Computed values

compound, space group, functional, highest polar longitudinal optical phonon frequency [cm-1]
SrGa2Te4, I422, r2SCAN and r2SCAN+rVV10, 221
Zn4B6O12Se, I-43m, DFT (r2SCAN), 1138
Zn2P2S7, C2, DFT (r2SCAN), 629
PtGeF6, C2/m, r2SCAN and r2SCAN+rVV10, 783
Cu2ZnHfS4, I-42m, DFT (r2SCAN), 377
MnNbF6, P-1, r2SCAN+U and HSE06, 664
C16H20CoO10, P-1, r2SCAN+rVV10 and HSE06, 3581
Sr3B2N4, Pm-3m, DFT (r2SCAN), 1764
In5S5Br, Pmn21, DFT (r2SCAN), 332
AgCoInF6, P-31c, r2SCAN+U and HSE06, 499
BaTiF5, C2/c, r2SCAN+U and HSE06, 680
Sr2VWO6, C2/m, r2SCAN+U and HSE06, 775